DFT results

Within HSE06+D3, BiCuSe2 [Pnma] is found to have a net magnetic moment of 0.0 μB per atom.

Within GGA-PBEsol, N2SrTa [R-3m] is found to have a net magnetic moment of 0.0 μB per atom.